DFT results

Calculations on the band of the antisymmetric deformation of CH3 bonded to N (mixed with the umbrella of CH3 bonded to N; the higher in wavenumber of 2 such; 16 modes per cell) at the reacting site after the step Hf(NMe2)4 → Hf(NMe2)3* + NMe2* on Ru(0001), with a quarter layer of O in hcp hollows (2×2) (1.0 nm² cell) with r2SCAN+rVV10 (remark: such values missed their lab check in r2SCAN+rVV10; the product may have lower forms) yield a harmonic wavenumber (intensity-weighted mean) of 1481 cm-1 and a harmonic wavenumber with D in place of H of 1067 cm-1.

Calculations on substitutional Al on the Y site in cubic Y2O3 (Ia-3) (charge +2, C2 symmetry, local vibrational mode: the 2nd highest of 2, mainly a stretch of O-Al) with r²SCAN (remark: its lab check passed, but had no case like this; may lie within the host's longitudinal optical band) yield a harmonic wavenumber of 648 cm-1 and a harmonic wavenumber (¹⁸O in place of ¹⁶O at an O 1.82 Å from the defect's Al) of 631 cm-1.

Calculations on the band of the O-H stretch of hydrogen-bonded OH bonded to Si (one mode per cell) at the reacting site before the step O-HfCl3* + HCOOH → O-HfCl2(O2CH)* + HCl (earlier: HfCl4 binds at O-H and loses Cl as HCl) on α-cristobalite SiO2(101) with 4.9 single silanols per nm² (1.6 nm² cell) with GGA-PBEsol (remark: such values missed their lab check in r2SCAN+rVV10) yield a harmonic wavenumber of 3441 cm-1.

Calculations on La on Zr's site next to P on Si's site in ZrSiO4 (I41/amd) (charge 0, C2v symmetry, local vibrational mode: the only one) with HSE06 at r2SCAN's lattice (remark: its lab check passed, but had no case like this; may lie within the host's longitudinal optical band) yield a harmonic wavenumber of 1139 cm-1.

Calculations on the band of the C-C stretch of CH2 bonded to C and Si (mixed with the rock of CH3 bonded to C; wag of CH2 bonded to C and Si; the higher in wavenumber of 2 such; one mode per cell) at the reacting site after the step O-H* + Si(nPr)Cl3 → O-Si(nPr)Cl2* + HCl on hydroxyl-terminated monoclinic HfO2(-111) with 2.3 terminal and 2.3 bridged OH per nm² (computational cell 1.3 nm² in area) with GGA-PBEsol (remark: such values missed their lab check in r2SCAN+rVV10; the product may have lower forms) yield a harmonic wavenumber of 1061 cm-1.

Calculations on the band of the bend of OH bonded to Ga and Mo (one mode per cell) at the reacting site before the step O-MoO2Cl* + H2O → O-MoO2(OH)* + HCl (earlier: MoO2Cl2 binds at O-H and loses Cl as HCl) on amorphous InGaZnO4 with 6.9 OH per nm² (1.2 nm² cell) with GGA-PBEsol (remark: such values missed their lab check in r2SCAN+rVV10; one small patch, and a learned potential made the glass) yield a harmonic wavenumber of 865 cm-1.

Calculations on substitutional S on the P site next to H at an interstitial site in zinc-blende InP (F-43m) (charge 0, C3v symmetry, local vibrational mode: the 3rd highest of 4 found about its light atoms, 2-fold degenerate, in a phonon gap) with RPBE at r2SCAN's lattice (remark: its lab check passed, but had no case like this; the structure may be metastable in r2SCAN) yield a harmonic wavenumber (64-site cell, one k-point) of 243 cm-1.

Calculations on interstitial F next to interstitial F in diamond-cubic Ge (Fd-3m) (at the measured lattice, charge 0, C2h symmetry, local vibrational mode: the highest of 4, shared by the defect's F and F) with r²SCAN (remark: the cell may be too small) yield a harmonic wavenumber of 435 cm-1 and a harmonic wavenumber (64-site cell, one k-point) of 441 cm-1.

Calculations on As on Si's site next to interstitial C in 4H-SiC (P63mc) (4H polytype, charge 0, Cs symmetry, local vibrational mode: the highest of 2, mainly a stretch of C-C) with HSE06 at r2SCAN's lattice yield a harmonic wavenumber of 1464 cm-1.

Calculations on substitutional Mo on the In site next to substitutional N on the O site in cubic In2O3 (charge +2, C1 symmetry, local vibrational mode: the 2nd highest of 4 found about its light atoms, mostly of atoms other than the defect's N) with r²SCAN (remark: its lab check passed, but had no case like this) yield a harmonic wavenumber of 669 cm-1 and a harmonic wavenumber (¹⁸O in place of ¹⁶O at an O 2.64 Å from the defect's N) of 657 cm-1.

Calculations on the band of the Ga-N stretch of N bonded to three Ga and Hf (mixed with the symmetric Hf-N stretch of N bonded to three Ga and Hf; the higher in wavenumber of 2 such; one mode per cell) at the reacting site after the step HfCl4 → HfCl3* + Cl* on pristine GaN(10-10) (computational cell 1.0 nm² in area) with r2SCAN+rVV10 (remark: the product may have lower forms) yield a harmonic wavenumber of 525 cm-1.

Calculations on F on O's site next to La on Hf's site in HfSiO4 (I41/amd) (charge 0, Cs symmetry, local vibrational mode: the only one, mainly a stretch of Si-F, in a phonon gap) with HSE06 at r2SCAN's lattice (remark: its lab check passed, but had no case like this) yield a harmonic wavenumber of 788 cm-1.

Calculations on substitutional Mo on the W site next to substitutional P on the Se site in 2H-WSe2 (2H polytype, at the measured lattice, charge 0, Cs symmetry, local vibrational mode: the highest of 3, mainly a stretch of Mo-P) with HSE yield a harmonic wavenumber of 374 cm-1.

Calculations on the band of the bend of SiH bonded to Ge and two Si (2 modes per cell) beside the reacting site before the step GeH4(g) → GeH3* + H* (at two bonded surface atoms (bare Ge and bare Ge)) on Si(110) slab with H atoms on the remaining surface sites (computational cell 1.3 nm² in area) with rev-vdW-DF2 yield a harmonic wavenumber (intensity-weighted mean) of 595 cm-1.

Calculations on the band of the bend of NH bonded to Hf and Si (one mode per cell) at the reacting site before the step N-Hf(NH2)(NEtMe)2* + NH3 → N-Hf(NH2)2(NEtMe)* + HNEtMe (earlier: Hf(NEtMe)4 binds at N-H and loses NEtMe as HNEtMe, then NH3 replaces the grafted group's NEtMe with NH2, releasing HNEtMe) on β-Si3N4(0001) with surface densities of 6.0 nm⁻² for NH2 and 6.0 nm⁻² for NH (computational cell 1.5 nm² in area) with GGA-PBEsol (remark: such values missed their lab check in r2SCAN+rVV10) yield a harmonic wavenumber of 939 cm-1.

Calculations on the band of the Hf-Cl stretch of Cl bonded to Hf (2 modes per cell) at the reacting site after the step HfCl4 → HfCl3* + Cl* on bare iridium (111) substrate (computational cell 1.0 nm² in area) with GGA-PBEsol (remark: such values missed their lab check in r2SCAN+rVV10; the product may have lower forms) yield a harmonic wavenumber (intensity-weighted mean) of 362 cm-1.